DFT-r2SCAN gives Nb5Al2Sb (space group I4/mcm) an average Bader volume of Nb of 18.0 Å³, an average Bader volume of Al of 14.5 Å³ and an average Bader volume of Sb of 24.0 Å³. DFT-r2SCAN gives Ti4CrRh3 (space group P4/mmm) a titanium 3d occupation number per atom of 2.8, an E<sub>F</sub>-referenced center of mass of the occupied Ti 3d partial DOS of -2.48 eV, a chromium 3d occupation number per atom of 5.3, an E<sub>F</sub>-referenced center of mass of the occupied Cr 3d partial DOS of -1.53 eV, a rhodium 4d occupation number per atom of 8.3 and an E<sub>F</sub>-referenced center of mass of the occupied Rh 4d partial DOS of -3.65 eV.